Computed values

compound & space group & method & average volume per atom [Å³ per atom] \\
\hline
Pd$_{2}$P & Fm$\bar{3}$m & DFT (PBEsol) & 15.0 \\
Al$_{7}$P$_{2}$As$_{5}$ & R3m & PET-OMAD-S (machine-learned potential) & 22.2 \\